DFT results

Task: estimate the r2SCAN+D4 result for P4N2H4S4 (space group No. 1).
Answer: formation energy -0.23 eV per atom